Calculated properties

Within PBEsol, O6 Ti1 Y3 [R3] is found to have a mixing energy relative to Ti2O3 and Y2O3 in the R-3c structure of 78.17 meV atom⁻¹, a Poisson's ratio from the Hill-averaged bulk and shear moduli of 0.371, a speed of sound (longitudinal, polycrystalline) of 6.410 km/s, a v_t (polycrystal) of 2.904 km/s and a Debye temperature Θ_D from the average sound velocity of 413.3 K.